With PET-MAD-S 1.6 (machine-learned potential), we obtain for an ultrathin sheet of SnZrSeS₃ an E_mix (reference: ZrSnSe₄ and ZrSnS₄ sheets of the same type) of 7.665 meV atom⁻¹.

Calculations on an ultrathin sheet of SnZrSe₂S₂ with LDA yield an E_mix (reference: ZrSnSe₄ and ZrSnS₄ sheets of the same type) of 17.15 meV atom⁻¹.